Calculated properties

Formula  Symmetry  Functional  Remark  Theoretical largest spacing between adjacent energy levels near the Fermi level [eV]  Theoretical E$_{LUMO}$ − E$_{HOMO}$ [eV]  Highest spin moment of any atom [μB]
Ca$_2$OsInO$_6$  P2$_1$/c, no. 14  CAM-B3LYP  not the ground state  5.221  5.221  1.737